crystal; symmetry; system; functional; remark; result
Ti2TlC MAX phase; -; r2SCAN structure; LAK + Boltzmann transport with a constant relaxation time; "the same calculation in r2SCAN missed its lab check on Hall coefficients for a constant mean free path; so anisotropic that a polycrystal's value can lie far from the mean"; "ordinary weak-field Hall coefficient at 295 K (negative if electron-like) (field along a) 0.228 ×10⁻¹⁰ m³/C; ordinary weak-field Hall coefficient at 295 K (negative if electron-like) (field along c) 2.30 ×10⁻¹⁰ m³/C; ordinary weak-field Hall coefficient at 295 K (negative if electron-like) (averaged over directions) 0.919 ×10⁻¹⁰ m³/C"
MgCu2-type SrAl2; Fd-3m; r2SCAN structure; LAK + Boltzmann transport with a constant mean free path; the same calculation in r2SCAN missed its lab check; ordinary weak-field Hall coefficient at 295 K (negative if electron-like) 4.00 ×10⁻¹⁰ m³/C
Cu2Cd Laves phase; P6_3/mmc, hexagonal; r2SCAN structure; LAK + Boltzmann transport with a constant relaxation time; the same calculation in r2SCAN missed its lab check on Hall coefficients for a constant mean free path; "ordinary weak-field Hall coefficient at 295 K (negative if electron-like) (field along a) -2.18 ×10⁻¹⁰ m³/C; ordinary weak-field Hall coefficient at 295 K (negative if electron-like) (field along c) -1.57 ×10⁻¹⁰ m³/C; ordinary weak-field Hall coefficient at 295 K (negative if electron-like) (averaged over directions) -1.98 ×10⁻¹⁰ m³/C"
Hf3Cu4Ge2; P-62m, hexagonal; r2SCAN structure; LAK + Boltzmann transport with a constant relaxation time; the same calculation in r2SCAN missed its lab check on Hall coefficients for a constant mean free path; "ordinary weak-field Hall coefficient at 295 K (negative if electron-like) (field along a) -3.01 ×10⁻¹⁰ m³/C; ordinary weak-field Hall coefficient at 295 K (negative if electron-like) (field along c) 5.50 ×10⁻¹⁰ m³/C; ordinary weak-field Hall coefficient at 295 K (negative if electron-like) (averaged over directions) -0.172 ×10⁻¹⁰ m³/C"
YRhSn; P-62m, hexagonal; r2SCAN structure; PBEsol + Boltzmann transport with a constant mean free path; "the same calculation in r2SCAN missed its lab check; a component's sign depends on the scattering that is assumed; so anisotropic that a polycrystal's value can lie far from the mean"; "ordinary weak-field Hall coefficient at 295 K (negative if electron-like) (field along a) -0.208 ×10⁻¹⁰ m³/C; ordinary weak-field Hall coefficient at 295 K (negative if electron-like) (field along c) 12.8 ×10⁻¹⁰ m³/C; ordinary weak-field Hall coefficient at 295 K (negative if electron-like) (averaged over directions) 4.12 ×10⁻¹⁰ m³/C"
Pd3Bi2Se2; C2/m; r2SCAN structure, axes c < b < a; HSE06 + Boltzmann transport with a constant mean free path; "the same calculation in r2SCAN missed its lab check; the mean Hall coefficient's sign depends on the scattering that is assumed"; ordinary weak-field Hall coefficient at 295 K (negative if electron-like) (averaged over directions) 0.148 ×10⁻¹⁰ m³/C
NaTl-type LiCd; -; -; r2SCAN + Boltzmann transport with electron-phonon scattering; this method missed its lab check on Hall coefficients for a constant mean free path; "ordinary weak-field Hall coefficient at 295 K (negative if electron-like) 1.54 ×10⁻¹⁰ m³/C; phonon-limited Hall mobility at 295 K 19 cm²/(V s)"
SrAu3Al2; Pnma, orthorhombic; r2SCAN structure, axes b < c < a; LAK + Boltzmann transport with a constant relaxation time; "the same calculation in r2SCAN missed its lab check on Hall coefficients for a constant mean free path; a component's sign depends on the scattering that is assumed"; "ordinary weak-field Hall coefficient at 295 K (negative if electron-like) (field along a) 3.02 ×10⁻¹⁰ m³/C; ordinary weak-field Hall coefficient at 295 K (negative if electron-like) (field along b) -3.85 ×10⁻¹⁰ m³/C; ordinary weak-field Hall coefficient at 295 K (negative if electron-like) (field along c) -2.82 ×10⁻¹⁰ m³/C; ordinary weak-field Hall coefficient at 295 K (negative if electron-like) (averaged over directions) -1.22 ×10⁻¹⁰ m³/C"
Ca3Ni4Ga4; I-43m, cubic; r2SCAN structure; r2SCAN+SOC + Boltzmann transport with a constant relaxation time; the same calculation in r2SCAN missed its lab check on Hall coefficients for a constant mean free path; ordinary weak-field Hall coefficient at 295 K (negative if electron-like) -2.66 ×10⁻¹⁰ m³/C
NaAuIn2; Cmcm; r2SCAN structure, axes a < c < b; LAK + Boltzmann transport with a constant mean free path; "the same calculation in r2SCAN missed its lab check; the mean Hall coefficient's sign depends on the scattering that is assumed"; "ordinary weak-field Hall coefficient at 295 K (negative if electron-like) (field along a) -4.72 ×10⁻¹⁰ m³/C; ordinary weak-field Hall coefficient at 295 K (negative if electron-like) (field along b) 1.35 ×10⁻¹⁰ m³/C; ordinary weak-field Hall coefficient at 295 K (negative if electron-like) (field along c) 1.88 ×10⁻¹⁰ m³/C; ordinary weak-field Hall coefficient at 295 K (negative if electron-like) (averaged over directions) -0.500 ×10⁻¹⁰ m³/C"
YZn3; Pnma, orthorhombic; r2SCAN structure, axes b < a < c; LAK + Boltzmann transport with a constant relaxation time; the same calculation in r2SCAN missed its lab check on Hall coefficients for a constant mean free path; "ordinary weak-field Hall coefficient at 295 K (negative if electron-like) (field along a) 5.70 ×10⁻¹⁰ m³/C; ordinary weak-field Hall coefficient at 295 K (negative if electron-like) (field along b) 0.868 ×10⁻¹⁰ m³/C; ordinary weak-field Hall coefficient at 295 K (negative if electron-like) (field along c) 4.74 ×10⁻¹⁰ m³/C; ordinary weak-field Hall coefficient at 295 K (negative if electron-like) (averaged over directions) 3.77 ×10⁻¹⁰ m³/C"
ScRh3C; Pm-3m, cubic; r2SCAN structure; LAK + Boltzmann transport with a constant relaxation time; "the same calculation in r2SCAN missed its lab check on Hall coefficients for a constant mean free path; its Fermi surface is small, so slight doping could change this greatly"; ordinary weak-field Hall coefficient at 295 K (negative if electron-like) 150 ×10⁻¹⁰ m³/C
Pt2CdZn; P4/mmm; r2SCAN structure; LAK + Boltzmann transport with a constant mean free path; the same calculation in r2SCAN missed its lab check; "ordinary weak-field Hall coefficient at 295 K (negative if electron-like) (field along a) 0.182 ×10⁻¹⁰ m³/C; ordinary weak-field Hall coefficient at 295 K (negative if electron-like) (field along c) 3.93 ×10⁻¹⁰ m³/C; ordinary weak-field Hall coefficient at 295 K (negative if electron-like) (averaged over directions) 1.43 ×10⁻¹⁰ m³/C"
ZrP; Fm-3m, cubic; r2SCAN structure; LAK + Boltzmann transport with a constant mean free path; the same calculation in r2SCAN missed its lab check; ordinary weak-field Hall coefficient at 295 K (negative if electron-like) -1.87 ×10⁻¹⁰ m³/C
BaAg2Sn2; I4/mmm, tetragonal; r2SCAN structure; r2SCAN+SOC + Boltzmann transport with a constant relaxation time; the same calculation in r2SCAN missed its lab check on Hall coefficients for a constant mean free path; "ordinary weak-field Hall coefficient at 295 K (negative if electron-like) (field along a) 2.20 ×10⁻¹⁰ m³/C; ordinary weak-field Hall coefficient at 295 K (negative if electron-like) (field along c) -0.278 ×10⁻¹⁰ m³/C; ordinary weak-field Hall coefficient at 295 K (negative if electron-like) (averaged over directions) 1.37 ×10⁻¹⁰ m³/C"
SrNi3Ge2; P63/mmc; r2SCAN structure; HSE06 + Boltzmann transport with a constant mean free path; "the same calculation in r2SCAN missed its lab check; so anisotropic that a polycrystal's value can lie far from the mean"; "ordinary weak-field Hall coefficient at 295 K (negative if electron-like) (field along a) 5.87 ×10⁻¹⁰ m³/C; ordinary weak-field Hall coefficient at 295 K (negative if electron-like) (field along c) 0.306 ×10⁻¹⁰ m³/C; ordinary weak-field Hall coefficient at 295 K (negative if electron-like) (averaged over directions) 4.01 ×10⁻¹⁰ m³/C"
LaRh3; R-3m, rhombohedral; r2SCAN structure; r2SCAN + Boltzmann transport with a constant mean free path; "this method missed its lab check; the bands' parts of the mean Hall coefficient nearly cancel, so unequal scattering could change even its sign"; "ordinary weak-field Hall coefficient at 295 K (negative if electron-like) (field along a) 0.257 ×10⁻¹⁰ m³/C; ordinary weak-field Hall coefficient at 295 K (negative if electron-like) (field along c) 0.838 ×10⁻¹⁰ m³/C; ordinary weak-field Hall coefficient at 295 K (negative if electron-like) (averaged over directions) 0.450 ×10⁻¹⁰ m³/C"
IrSn2; Fm-3m, cubic; r2SCAN structure; r2SCAN + Boltzmann transport with a constant mean free path; this method missed its lab check; ordinary weak-field Hall coefficient at 295 K (negative if electron-like) 2.90 ×10⁻¹⁰ m³/C
D022 Al3Hf; I4/mmm; r2SCAN structure; HSE06 + Boltzmann transport with a constant relaxation time; "the same calculation in r2SCAN missed its lab check on Hall coefficients for a constant mean free path; a component's sign depends on the scattering that is assumed"; "ordinary weak-field Hall coefficient at 295 K (negative if electron-like) (field along a) -0.551 ×10⁻¹⁰ m³/C; ordinary weak-field Hall coefficient at 295 K (negative if electron-like) (field along c) 1.07 ×10⁻¹⁰ m³/C; ordinary weak-field Hall coefficient at 295 K (negative if electron-like) (averaged over directions) -0.011 ×10⁻¹⁰ m³/C"
Pt5AgSi; P4/mmm, tetragonal; r2SCAN structure; r2SCAN+SOC + Boltzmann transport with a constant relaxation time; "the same calculation in r2SCAN missed its lab check on Hall coefficients for a constant mean free path; the mean Hall coefficient's sign depends on the scattering that is assumed; may not be converged"; "ordinary weak-field Hall coefficient at 295 K (negative if electron-like) (field along a) -1.10 ×10⁻¹⁰ m³/C; ordinary weak-field Hall coefficient at 295 K (negative if electron-like) (field along c) -1.11 ×10⁻¹⁰ m³/C; ordinary weak-field Hall coefficient at 295 K (negative if electron-like) (averaged over directions) -1.11 ×10⁻¹⁰ m³/C"
MgCo6Ge6; P6/mmm; r2SCAN structure; PBEsol + Boltzmann transport with a constant mean free path; "the same calculation in r2SCAN missed its lab check; so anisotropic that a polycrystal's value can lie far from the mean"; "ordinary weak-field Hall coefficient at 295 K (negative if electron-like) (field along a) 1.29 ×10⁻¹⁰ m³/C; ordinary weak-field Hall coefficient at 295 K (negative if electron-like) (field along c) -8.03 ×10⁻¹⁰ m³/C; ordinary weak-field Hall coefficient at 295 K (negative if electron-like) (averaged over directions) -1.82 ×10⁻¹⁰ m³/C"
ThCr2Si2-type BaRh2As2; I4/mmm, tetragonal; r2SCAN structure; LAK + Boltzmann transport with a constant relaxation time; "the same calculation in r2SCAN missed its lab check on Hall coefficients for a constant mean free path; the mean Hall coefficient's sign depends on the scattering that is assumed"; "ordinary weak-field Hall coefficient at 295 K (negative if electron-like) (field along a) -0.065 ×10⁻¹⁰ m³/C; ordinary weak-field Hall coefficient at 295 K (negative if electron-like) (field along c) 0.412 ×10⁻¹⁰ m³/C; ordinary weak-field Hall coefficient at 295 K (negative if electron-like) (averaged over directions) 0.094 ×10⁻¹⁰ m³/C"
InTaS2; P63/mmc; r2SCAN structure; r2SCAN + Boltzmann transport with a constant relaxation time; "this method missed its lab check on Hall coefficients for a constant mean free path; without dispersion, so weakly bound layers or chains may lie too far apart; so anisotropic that a polycrystal's value can lie far from the mean"; "ordinary weak-field Hall coefficient at 295 K (negative if electron-like) (field along a) 1.07 ×10⁻¹⁰ m³/C; ordinary weak-field Hall coefficient at 295 K (negative if electron-like) (field along c) -2.08 ×10⁻¹⁰ m³/C; ordinary weak-field Hall coefficient at 295 K (negative if electron-like) (averaged over directions) 0.019 ×10⁻¹⁰ m³/C"
ZrGeSb; P4/nmm, tetragonal; r2SCAN structure; LAK + Boltzmann transport with a constant mean free path; "the same calculation in r2SCAN missed its lab check; a component's sign depends on the scattering that is assumed; so anisotropic that a polycrystal's value can lie far from the mean"; "ordinary weak-field Hall coefficient at 295 K (negative if electron-like) (field along a) 3.41 ×10⁻¹⁰ m³/C; ordinary weak-field Hall coefficient at 295 K (negative if electron-like) (field along c) 3.93 ×10⁻¹⁰ m³/C; ordinary weak-field Hall coefficient at 295 K (negative if electron-like) (averaged over directions) 3.58 ×10⁻¹⁰ m³/C"